First-principles data

| compound | space group | functional | V/N [Å³ per atom] |
|---|---|---|---|
| CsY3Zn4Te2 | P-6m2 | DFT (r2SCAN) | 27.7 |